DFT results

clean tungsten (110) surface, H2 adsorbed on a full inhibitor layer of HCOOH (bound by HCOOH → CHO2* + ½ H2; 7.4 per nm²), 1.48 nm² cell, gas at 10 Pa / transition-state theory on optB88-vdW//r2SCAN+rVV10 (remark: r2SCAN+rVV10 missed its lab check on layers' densities and losses) / log10 of the fractional coverage of physisorbed or chemisorbed intact molecules in equilibrium with the gas at 250 °C, not counting reactions -7.8
bare Ru(0001), tricarbonyl(trimethylenemethane)ruthenium adsorbed on a full inhibitor layer of octylphosphonic acid (bound by OctPO3H2 → PC8H18O3* + ½ H2; 5.7 per nm²), 1.57 nm² cell, gas at 10 Pa / transition-state theory on optB88-vdW//r2SCAN+rVV10 (remark: not checked against measurements; with estimated vibrations) / log10 of the fractional coverage of physisorbed or chemisorbed intact molecules in equilibrium with the gas at 250 °C, not counting reactions -9.9
a-SiO2 with an OH site density of 4.1 sites/nm², HfCl4 adsorbed on a full inhibitor layer of (dimethylamino)dimethyl(octyl)silane (bound by SiMe2(nOct)(NMe2) + H* → SiC10H23* + C2H7N; 2.8 per nm²), 1.45 nm² cell, gas at 10 Pa / transition-state theory on ωB97M-V//r2SCAN+rVV10 (remark: not checked against measurements; one patch of a glass that a learned potential made; the slab has a lower form; with estimated vibrations) / log10 of the fractional coverage of physisorbed or chemisorbed intact molecules in equilibrium with the gas at 250 °C, not counting reactions -6.3
a-Al2O3 at 7.2 OH nm⁻² with surface-bound O-Ru(EtCp)* from the Ru(EtCp)(dmpd) + O-H* ligand-exchange step with Hdmpd elimination, H2 adsorbed, 1.11 nm² cell, gas at 10 Pa / transition-state theory on rev-vdW-DF2//r2SCAN+rVV10 (remark: not checked against measurements; a bond of the adsorbed molecule is much longer than in the gas; one patch of a glass that a learned potential made; the slab has a lower form) / log10 of the fractional coverage of physisorbed or chemisorbed intact molecules in equilibrium with the gas at 250 °C, not counting reactions -9.9
β-Si3N4(0001) with 6.0 OH and 6.0 NH per nm², carrying the product of O-H* + Mo(NMe2)4 → O-Mo(NMe2)3* + HNMe2, reaction Mo(NMe2)3* + H2 → MoH(NMe2)2* + HNMe2, 1.50 nm² cell / rev-vdW-DF2//r2SCAN+rVV10 (remark: not checked against measurements; the precursor's own reaction is doubtful; the slab has a lower form) / transition-state level, with the zero of energy at the separated reactants 1.08 eV / final-state energy with products adsorbed, relative to reactants at infinite separation 0.35 eV / overall energy change of reaction from isolated reactants to isolated products 0.80 eV / desorption energy of the gaseous by-product 0.45 eV
bare Cu(111), reaction Hf(OiPr)4 → C12H27HfO4* + H* (by C-H scission; Hf(OiPr)4 = tetraisopropoxohafnium) at a full inhibitor layer of acetic acid (bound by AcOH → C2H3O2* + ½ H2; 6.7 per nm²), 1.48 nm² cell / rev-vdW-DF2//r2SCAN+rVV10 (remark: not checked against measurements; the inhibitors move aside, over an unknown barrier) / transition-state level, with the zero of energy at the separated reactants 2.32 eV / ETS − EIS, with the adsorbed state as initial state (IS) 3.00 eV / ETS(inhibited) − ETS(uninhibited), each at its best site 2.72 eV
pristine TiN(100), reaction Ru(tmm)(CO)3 → Ru(tmm)(CO)2* + CO* (Ru(tmm)(CO)3 = tricarbonyl(trimethylenemethane)ruthenium) at a full inhibitor layer of butylsilane (bound by SiH3(nBu) → SiC4H11* + ½ H2; 5.6 per nm²), 1.78 nm² cell, gas at 10 Pa / transition-state theory on r2SCAN+rVV10 (remark: not checked against measurements; from a constrained structure, not a true saddle; its electronic state is in doubt; the final products' energy is unknown; with estimated vibrations) / log10 of the net rate per site in s⁻¹ at 150 °C, ignoring competing reactions -64.8 / log10 of the net rate per site in s⁻¹ at 250 °C, ignoring competing reactions -52.9 / log10 of the net rate per site in s⁻¹ at 350 °C, ignoring competing reactions -44.8
amorphous TiO2 with 4.1 OH per nm², carrying the product of O-H* + Mo(MeCp)(CO)2(NO) → O-Mo(CO)2(NO)* + MeCpH, reaction Mo(CO)2(NO)* + H2 → Mo(CO)(NO)(H2)* + CO, 1.46 nm² cell / r2SCAN+rVV10 (remark: not checked against measurements; one patch of a glass that a learned potential made) / ETS − EIS, with the adsorbed state as initial state (IS) 2.06 eV / transition-state level, with the zero of energy at the separated reactants 1.71 eV / final-state energy with products adsorbed, relative to reactants at infinite separation 1.24 eV / overall energy change of reaction from isolated reactants to isolated products 1.38 eV / desorption energy of the gaseous by-product 0.14 eV
H-passivated Si(100)-2×1 with each dimer atom bonded to one H, reaction C4H10O3P* + H2O → BuPO3H2 + OH* at a full inhibitor layer of butylphosphonic acid (bound by BuPO3H2 + H* → PC4H10O3* + H2; 5.1 per nm²), 1.18 nm² cell, gas at 10 Pa / transition-state theory on r2SCAN+rVV10 (remark: this method missed its lab check on layers' densities and losses) / Ea(from adsorbed state, 250 °C) in the Arrhenius rate law 0.97 eV / log10 of the forward prefactor in s⁻¹ at 250 °C, with the adsorbed state as the initial state 11.9 / log10 of the first-order rate constant for reaction of the adsorbed species, in s⁻¹, at 250 °C 2.6 / log10 of the reverse rate constant in s⁻¹ at 250 °C 0.7 / Arrhenius activation energy for desorption of the gaseous product at 250 °C 1.28 eV / log10 of the pre-exponential of the product desorption step in s⁻¹ at 250 °C 20.8
amorphous HfO2 with 6.7 OH per nm², reaction Si3H8 → SiH2(SiH3)* + SiH3*, 1.19 nm² cell / optB88-vdW//r2SCAN+rVV10 (remark: not checked against measurements; one patch of a glass that a learned potential made; other bonds change too) / final-state energy with products adsorbed, relative to reactants at infinite separation -0.52 eV
a-Ta2O5 at 4.7 OH nm⁻² with surface-bound O-Ru(EtCp)* from the Ru(EtCp)(dmpd) + O-H* ligand-exchange step with Hdmpd elimination, reaction Ru(EtCp)* + H2 → RuH* + EtCpH, 1.27 nm² cell, gas at 10 Pa / transition-state theory on optB88-vdW//r2SCAN+rVV10 (remark: not checked against measurements; a bond of the adsorbed molecule is much longer than in the gas; a structure isn't fully relaxed; from a constrained structure, not a true saddle; one patch of a glass that a learned potential made; the precursor's own reaction is doubtful; the slab has a lower form; with estimated vibrations) / log10 of the net rate per site in s⁻¹ at 150 °C, ignoring competing reactions -39.8 / log10 of the net rate per site in s⁻¹ at 250 °C, ignoring competing reactions -30.7 / log10 of the net rate per site in s⁻¹ at 350 °C, ignoring competing reactions -24.6 / log10 of the net rate per site in s⁻¹ at 450 °C, ignoring competing reactions -20.2
bare W(110) versus methylated amorphous SiO2 (a model of SiOCH), with 2.8 Si-CH3 and 1.4 OH per nm², initial uptake of WF6 with no inhibitor, precursor at 10 Pa / transition-state theory on r2SCAN+rVV10 (no better than guessing on published processes) (remark: this method missed its lab check on sticking probabilities; first steps on ideal surfaces, not a film's selectivity; one patch of a glass that a learned potential made; the slab may have a lower form; this approach missed its lab check on selectivity) / log10 of the W(110)/SiOCH uptake rate ratio at 250 °C 7.7 / log10 of the W(110)/SiOCH uptake rate ratio at 400 °C 6.9 / log10 of the W(110)/SiOCH uptake rate ratio at 550 °C 6.4
amorphous WO3 with 4.1 OH per nm² (a model of tungsten's native oxide), carrying the product of O-H* + Mo(MeCp)(CO)2(NO) → O-Mo(CO)2(NO)* + MeCpH, H2 adsorbed, 1.46 nm² cell / r2SCAN+rVV10 (remark: not checked against measurements; includes a rearrangement of the surface; one patch of a glass that a learned potential made; the precursor's own reaction is doubtful) / adsorption energy of the intact molecule, negative when bound -0.30 eV
clean cobalt (0001) surface, reaction [C5H14NSi]* + CoCp(CO)2 → C5H5* + [C5H14NSi]Co(CO)2* (CoCp(CO)2 = dicarbonyl(cyclopentadienyl)cobalt) at a full inhibitor layer of (dimethylamino)trimethylsilane (bound by SiMe3(NMe2) → SiC5H14N* + ½ H2; 2.0 per nm²), 1.47 nm² cell / r2SCAN+rVV10 (remark: not checked against measurements) / final-state energy with products adsorbed, relative to reactants at infinite separation -1.06 eV
clean rhodium (111) surface, tricarbonyl(trimethylenemethane)ruthenium adsorbed on a full inhibitor layer of (dimethylamino)trimethylsilane (bound by SiMe3(NMe2) → SiC5H14N* + ½ H2; 2.0 per nm²), less one molecule per cell,, 0.99 nm² cell, gas at 10 Pa / transition-state theory on rev-vdW-DF2//r2SCAN+rVV10 (remark: not checked against measurements; crowded by its periodic images; its electronic state is in doubt; r2SCAN+rVV10's magnetism here may be an artefact; the inhibitors move aside, over an unknown barrier; with estimated vibrations) / log10 of the fractional coverage of physisorbed or chemisorbed intact molecules in equilibrium with the gas at 250 °C, not counting reactions 0.0
wurtzite-structure (B4) CoO(0001) with 5.7 bridging OH per nm², standing in for the native oxide of cobalt, reaction HfCp(NMe2)3 → Hf(C5H5)(NMe2)2* + NMe2* (HfCp(NMe2)3 = (cyclopentadienyl)tris(dimethylamido)hafnium), 1.40 nm² cell / optB88-vdW//r2SCAN+rVV10 (remark: r2SCAN+rVV10 missed its lab check on barriers; a lower path may exist; includes a rearrangement of the surface; this method nearly closes the oxide's gap) / ETS − EIS, with the adsorbed state as initial state (IS) 0.26 eV